First-principles data

When electrons in the conduction band of orthorhombic beryllium silicon nitride is calculated with PBEsol on HSE06 bands, the density of states mass of all valleys at 300 K is 0.76 m_e, the effective density of states at 300 K is 1.7 ×10¹⁹ per cm³, the modelled Seebeck coefficient at 1e18 per cm3 at 300 K is -410 μV/K, the modelled highest power factor at 300 K is 47 μW/(cm K²), the electronic permittivity is 4.10 and the static permittivity is 8.3.

When electrons in the conduction band of chalcopyrite silver aluminium selenide is calculated with PBEsol on HSE06 bands, the density of states mass of all valleys at 300 K is 0.17 m_e, the effective density of states at 300 K is 0.17 ×10¹⁹ per cm³, the modelled Seebeck coefficient at 1e18 per cm3 at 300 K is -240 μV/K, the modelled highest power factor at 300 K is 6.0 μW/(cm K²), the electronic permittivity is 5.90 and the static permittivity is 8.4.

When holes in zinc-blende ZnSe (space group F-43m) is calculated with PBEsol on HSE06 bands + spin-orbit coupling, the density of states mass of all valleys at 300 K is 0.99 m_e, the effective density of states at 300 K is 2.5 ×10¹⁹ per cm³, the modelled Seebeck coefficient at 1e18 per cm3 at 300 K is 450 μV/K, the modelled highest power factor at 300 K is 9.8 μW/(cm K²), the electronic permittivity is 6.20 and the static permittivity is 9.3.

We ran PBEsol on HSE06 bands + spin-orbit coupling on electrons in cinnabar (HgS) (space group P3221) and found that its density of states mass of all valleys at 300 K is 0.54 m_e, its effective density of states at 300 K is 1.0 ×10¹⁹ per cm³, its modelled Seebeck coefficient at 1e18 per cm3 at 300 K is -410 μV/K, its modelled highest power factor at 300 K is 3.8 μW/(cm K²), its electronic permittivity is 7.50 and its static permittivity is 19.8.

When electrons in In4AsP3 (space group P-43m) is calculated with PBEsol on HSE06 bands, the density of states mass of all valleys at 300 K is 0.073 m_e, the effective density of states at 300 K is 0.049 ×10¹⁹ per cm³, the modelled Seebeck coefficient at 1e18 per cm3 at 300 K is -130 μV/K, the modelled highest power factor at 300 K is 18 μW/(cm K²), the electronic permittivity is 10.1 and the static permittivity is 13.0.

When electrons in the conduction band of 1T-hafnium diselenide is calculated with PBEsol on HSE06 bands + spin-orbit coupling (remark: The power factor isn't converged with the carriers' mesh of wavevectors), the density of states mass of all valleys at 300 K is 1.7 m_e, the effective density of states at 300 K is 5.5 ×10¹⁹ per cm³, the modelled Seebeck coefficient at 1e18 per cm3 at 300 K is -520 μV/K, the modelled highest power factor at 300 K is 12 μW/(cm K²), the electronic permittivity is 10.4 and the static permittivity is 46.5.

We ran PBEsol on HSE06 bands + spin-orbit coupling on positive charge carriers (holes) in wurtzite gallium(III) phosphide (space group P6₃mc) and found that its density of states mass of all valleys at 300 K is 0.57 m_e, its effective density of states at 300 K is 1.1 ×10¹⁹ per cm³, its modelled Seebeck coefficient at 1e18 per cm3 at 300 K is 390 μV/K, its modelled highest power factor at 300 K is 15 μW/(cm K²), its electronic permittivity is 9.40 and its static permittivity is 11.4.

We ran PBEsol on HSE06 bands + spin-orbit coupling on holes in MgZnSe2 (space group P-4m2) and found that its density of states mass of all valleys at 300 K is 1.3 m_e, its effective density of states at 300 K is 3.6 ×10¹⁹ per cm³, its modelled Seebeck coefficient at 1e18 per cm3 at 300 K is 500 μV/K, its modelled highest power factor at 300 K is 7.8 μW/(cm K²), its electronic permittivity is 5.10 and its static permittivity is 7.8.

We ran PBEsol on HSE06 bands + spin-orbit coupling on positive charge carriers (holes) in AgCd₂InS₄ (space group I4̄2m) and found that its density of states mass of all valleys at 300 K is 0.97 m_e, its effective density of states at 300 K is 2.4 ×10¹⁹ per cm³, its modelled Seebeck coefficient at 1e18 per cm3 at 300 K is 470 μV/K, its modelled highest power factor at 300 K is 6.8 μW/(cm K²), its electronic permittivity is 5.80 and its static permittivity is 9.2.